Formula & Symmetry & Functional & Energy offset between the first and second valence bands [eV] \\
\hline
LaSe$_2$ & P4bm & r2SCAN+rVV10 & 0.00 \\
half-Heusler RhTiSb & F-43m & r2SCAN meta-GGA & 0.00 \\
C16H16O4S & P-1 & r2SCAN+rVV10 & 0.16 \\
RhSrF$_5$ & C2/c & r2SCAN meta-GGA & 0.00 \\
Ag$_2$SrBaH$_6$ & C2/c & r2SCAN meta-GGA & 0.93 \\
HfAgTmS$_4$ & Imma & r2SCAN meta-GGA & 0.07 \\
VInZn$_2$O$_6$ & C2/c & r2SCAN meta-GGA & 0.00 \\
Li8Be5(BO3)6 & P-1 & r2SCAN meta-GGA & 0.00 \\